Simulation summary

formula & space group & case & method & result \\
\hline
K₂SCl₄Br₂ & I4/m, #87 & (101) slab, 22.7 Å film & r²SCAN & electron affinity 4.48 eV \\
ScAg8 & I4/mmm & (110) surface, 18.3 Å film & DFT-LDA & density of electronic states g(E) within roughly 0.2 eV on either side of the Fermi level 0.502 states/eV per atom \\